{"formula": "tetragonal Ti3ZrO8", "sg": "P-4m2", "case": "+1.5% strain applied along the [001] axis", "xc": "PET-MAD-S 1.6 (machine-learned potential)", "energy relative to the unstrained cell [meV/atom]": 1.056, "uniaxial stress, positive in tension [GPa]": 1.832}
{"formula": "CdHg3Te4", "sg": "P-4m2", "case": "+1.5% shear strain between [100] and [001]", "xc": "PET-OMat-S (machine-learned potential)", "energy relative to the unstrained cell [meV/atom]": 0.530, "shear stress [GPa]": 0.312}
{"formula": "orthorhombic Zn3PSb", "sg": "Pmm2", "case": "(001) biaxial strain, ε_∥ = +2.4%, ε_⊥ = 0", "xc": "PBEsol", "remark": "doubtful", "energy relative to the unstrained cell [meV/atom]": 9.398}
{"formula": "Sb2Te3", "case": "sheet, -3% biaxial strain in its plane", "xc": "PBE", "energy relative to the unstrained cell [meV/atom]": 15.29, "mean in-plane stress, positive in tension [N/m]": -2.542}